| Formula | Symmetry | System | Method | Remark | Formation energy per atom relative to the parent bulk crystal at 0 K [eV/atom] | Excess energy per unit nominal surface area at 0 K [J/m^2] |
|---|---|---|---|---|---|---|
| osmium | P6_3/mmc | self-supporting film (orientation (0001), thickness 1.08 nm), 5 ML thick | r2SCAN | not checked against measurements | 0.526 | 3.24 |